Calculated properties

In4B4P2Sb3As3 (Fmm2) was studied in DFT-LDA, where its N(E) within ~0.4 eV of E_F equals 0.103 states/eV per atom.
Within r2SCAN meta-GGA, Y4BiTe3 (I4/mmm) is found to have a N(E) within ~0.4 eV of E_F of 0.513 states/eV per atom.
La2HfRh4Ge3 (P-4m2) was studied in r2SCAN+SOC, where its N(E) within ~0.4 eV of E_F equals 0.548 states/eV per atom.
Within GGA-PBEsol, Sr3Ag3Zn7Ga (P1) (distant dopant pair) is found to have a N(E) within ~0.4 eV of E_F of 0.438 states/eV per atom.
The point defect Nb_Ta in TaTcIrAl (F-43m) (12.5% Nb substitution) was studied in optB88-vdW, where its N(E) within ~0.4 eV of E_F equals 0.092 states/eV per atom.
Within HSE06 hybrid DFT, the point defect Co_Fe (site 2 of 2) in Fe4Pt3Ni7 (P4/mmm) (25% Co substitution) (remark: doubtful: it relaxed to a cell whose proportions differ from the given one's by over 8%) is found to have a N(E) within ~0.4 eV of E_F of 0.366 states/eV per atom, a spin polarisation in the vicinity of the Fermi level of -35.10 %, a total spin moment per cell of 19.18 Bohr magnetons and a highest spin magnetic moment among all atomic sites of 3.423 Bohr magnetons.
Within HISS, the neutral point defect Pt_Au in Sr3Pt7Au2 (C2/m) (36-atom supercell) is found to have a N(E) within ~0.4 eV of E_F of 0.403 states/eV per atom.
The point defect Nb_Ti (site 4 of 4) in ordered Hf0.25Zr0.5Ti1.25N (Pmm2) (1 in every 15 substituted) was studied in HSE06 hybrid DFT, where its N(E) within ~0.4 eV of E_F equals 0.359 states/eV per atom.
YbPtSb (F-43m) was studied in HISS, where its N(E) within ~0.4 eV of E_F equals 0.794 states/eV per atom.
The point defect I_S (next to 1 Ca and 3 Mo) in Chevrel phase CaMo6S8 (12.5% I substitution) was studied in r2SCAN+rVV10, where its N(E) within ~0.4 eV of E_F equals 0.402 states/eV per atom.
The point defect P_Te (site 2 of 5) in TiPt4Se5Te5 (P3m1) (20% P substitution) was studied in rVV10, where its N(E) within ~0.4 eV of E_F equals 0.397 states/eV per atom, its total spin moment per cell equals 0.000 Bohr magnetons and its highest spin magnetic moment among all atomic sites equals 0.000 Bohr magnetons.
Within SCAN+rVV10, Si8C7Ge (Pmm2) is found to have a N(E) within ~0.4 eV of E_F of 0.062 states/eV per atom.
The point defect Cl_O in cubic BaNbO3 (1 in every 24 substituted) was studied in GGA-PBEsol (remark: doubtful), where its N(E) within ~0.4 eV of E_F equals 0.286 states/eV per atom.
Within HSEsol, Ti7Nb3Ga3Sb3 (P-62m) (remark: doubtful: the average over energy may be far from the value at the Fermi level itself, and can even change the other way) is found to have a N(E) within ~0.4 eV of E_F of 0.590 states/eV per atom.
The neutral point defect V_Ga in ordered Ga0.25Al0.75P0.25Sb0.75 (R3m) (32-atom supercell) was studied in r2SCAN+SOC, where its N(E) within ~0.4 eV of E_F equals 0.268 states/eV per atom.
The neutral point defect V_S (site 4 of 7) in TiMo3S7Se (Pm) (24-atom supercell) was studied in TM, where its N(E) within ~0.4 eV of E_F equals 0.189 states/eV per atom.
VNi2Al (P4/mmm) was studied in AM05, where its N(E) within ~0.4 eV of E_F equals 0.899 states/eV per atom.
Pd11SiIn4 (Immm) (intermediate pair configuration) was studied in HSE06 hybrid DFT, where its N(E) within ~0.4 eV of E_F equals 0.270 states/eV per atom.
The point defect Mn_V in V2GaC (P6_3/mmc) (1 in every 16 substituted) was studied in GGA-PBEsol, where its N(E) within ~0.4 eV of E_F equals 0.594 states/eV per atom, its spin polarisation in the vicinity of the Fermi level equals 1.88 %, its total spin moment per cell equals 1.011 Bohr magnetons and its highest spin magnetic moment among all atomic sites equals 0.798 Bohr magnetons.
Ti substituting for Hf in HfZrNbN3 (P-6m2) (1 in 8) was studied in r2SCAN meta-GGA, where its N(E) within ~0.4 eV of E_F equals 0.238 states/eV per atom.
Ni substituting for Si (site 2 of 2) in Pd2Si (P31m) (1 in 9) was studied in HSE06 hybrid DFT, where its N(E) within ~0.4 eV of E_F equals 0.271 states/eV per atom.
TiIrGa5 (P4/mmm) was studied in r2SCAN+D3(BJ)-ATM+SOC, where its N(E) within ~0.4 eV of E_F equals 0.428 states/eV per atom.
Within vdW-DF-cx, Pd13Si2 (P-1) is found to have a N(E) within ~0.4 eV of E_F of 0.844 states/eV per atom.
Within HSE06 hybrid DFT, the neutral point defect Mg_Au (site 3 of 3) in Sr2MgAu4Ge3 (P-4m2) (30-atom supercell) is found to have a N(E) within ~0.4 eV of E_F of 0.344 states/eV per atom.
Within HSE06 hybrid DFT, SrMg6Ge2 (P4/mmm) is found to have a N(E) within ~0.4 eV of E_F of 0.280 states/eV per atom.
Within AM05, the point defect Ag_Cu (next to 8 Al and 2 Ru) in RuIrCu2Al8 (P422) (1 in every 8 substituted) is found to have a N(E) within ~0.4 eV of E_F of 0.444 states/eV per atom.
Within MVS, YRhAu2 (P4/mmm) is found to have a N(E) within ~0.4 eV of E_F of 0.200 states/eV per atom.
The point defect Sb_Se (site 1 of 3) in TaW3S2Se6 (P-6m2) (1 in every 18 substituted) was studied in rev-vdW-DF2, where its N(E) within ~0.4 eV of E_F equals 0.218 states/eV per atom.
Within EV93, CoCuSnBi (P3m1) is found to have a N(E) within ~0.4 eV of E_F of 0.637 states/eV per atom.
Within GGA-PBEsol, a neutral Si vacancy (site 2 of 3) in Sr3La3Si4 (C2) (30-atom cell) is found to have a N(E) within ~0.4 eV of E_F of 0.675 states/eV per atom.
The point defect Ni_Pt in LaPt4Zn (F-43m) (1 in every 16 substituted) was studied in r2SCAN meta-GGA, where its N(E) within ~0.4 eV of E_F equals 0.423 states/eV per atom.
The point defect Sb_Si in LiNi2Si (Fm-3m) (1 in every 8 substituted) was studied in r2SCAN+SOC, where its N(E) within ~0.4 eV of E_F equals 0.540 states/eV per atom.